First-principles data

## U2TaS6 (P21/c)
r²SCAN results
magnitude of ms(U) with SOC: 1.96 Bohr magnetons

## Ti5Si2P (I4/mcm, no. 140)
r²SCAN results
electric field gradient Vzz at Si: 2.35 ×10²¹ V/m²
η of the EFG at Si: 0.75
electric field gradient Vzz at P: 1.73 ×10²¹ V/m²
η of the EFG at P: 0.00

## LiTaCl6 (P-31m, no. 162)
r²SCAN+rVV10 results
VB1–VB2 splitting: 0.30 eV

## BaMgGa3 (I-4m2, no. 119)
r²SCAN results
ε″ (interband, 0.5 eV): 34
ε″ (interband, 0.75 eV): 30
ε″ (interband, 1 eV): 27
ε″ (interband, 1.25 eV): 23
ε″ (interband, 1.5 eV): 23
ε″ (interband, 2 eV): 24

## Na2MnSn2S6 (C2/m, no. 12)
r²SCAN results
manganese 3d occupation number per atom: 5.3
centroid of the occupied Mn 3d PDOS (E_VBM = 0): -2.63 eV
tin 5s occupation number per atom: 1.2
centroid of the occupied Sn 5s PDOS (E_VBM = 0): -8.44 eV
tin 5p occupation number per atom: 2.0
sulfur 3p occupation number per atom: 4.8

## SrMgCu (P-62m, no. 189)
r²SCAN results
stiffness coefficient c11: 46.7 GPa
stiffness coefficient c12: 26.2 GPa
stiffness coefficient c13: 28.8 GPa
stiffness coefficient c33: 52.1 GPa
stiffness coefficient c44: 19.7 GPa

## Ba3Zn4Ge4 (Immm, no. 71)
r²SCAN results
unscreened Drude plasma energy: 2.36 eV
minimum Drude plasma frequency over polarization directions: 1.04 eV
ħω of the lowest plasmon: 11.43 eV
solar-weighted absorptance of an optically thick sample: 53 %
visible transmittance T_vis at a film thickness of 10 nm: 23 %
spectral extent of optical hyperbolicity: 0.14 eV

## YIr3Al2 (P6/mmm)
r²SCAN results
spectral extent of optical hyperbolicity: 0.00 eV
mean ε2 over 800–2500 nm (interband only, no Drude term): 37

## Ti4MnFe (P4/mmm)
r²SCAN results
Bader partial charge averaged over Ti sites: 0.83 e
Bader partial charge averaged over Mn sites: -1.65 e
Bader partial charge averaged over Fe sites: -1.68 e

## Rb3Sr2PtO6 (C2/m, no. 12)
r²SCAN shifted to the HSE06 gap results
calculated onset–gap separation (E_onset − E_gap): 0.00 eV
lowest photon energy with direct absorption coefficient α_dir ≥ 10 μm⁻¹: 1.30 eV
η_max of an ideal 0.5 μm thick solar cell (direct transitions only): 28.4 %

## TiAu6In2 (C2/m, no. 12)
r²SCAN results
cell volume per atom: 18.4 Å³ per atom

## K2NaRhBr6 (P2_1/c, no. 14)
r²SCAN+rVV10 results
Bader partial charge averaged over K sites: 0.85 e
Bader partial charge averaged over Na sites: 0.87 e
Bader partial charge averaged over Rh sites: 0.77 e
Bader partial charge averaged over Br sites: -0.56 e

## La2GaSi2 (C2/m)
r²SCAN results
maximum ρλ over the transport axes: 46.2 ×10⁻¹⁶ Ω m²

## Ca6Ag2N (P2_1/c, no. 14)
r²SCAN results
avg. Bader vol. (Ca): 18.4 Å³
avg. Bader vol. (Ag): 61.3 Å³
avg. Bader vol. (N): 21.3 Å³

## FeNi9Pt2 (P4/mmm, no. 123)
r²SCAN results
heat of formation: -0.10 eV/atom

## YMg11Ag (C2/m, no. 12)
r²SCAN results
cell volume per atom: 22.7 Å³ per atom